compound  system  theory  remark  Zr-91 spin-dipolar hyperfine constant A_dip (A∥ = A_iso + 2A_dip) [MHz]
monoclinic ZrO2  C–H defect pair (C_{O}–H_{i}), charge 0, spin 1/2, on the O site with 3 Zr at a mean 2.09 Å, about C1 symmetry, nucleus: Zr with 6 O at 2.04 to 2.29 Å and 1 C at 2.33 Å, 2.33 Å from the atom with the most spin  PBEsol on HSE06 geometries  this charge is never the stable one; the isotropic part lacks core polarization  -6.42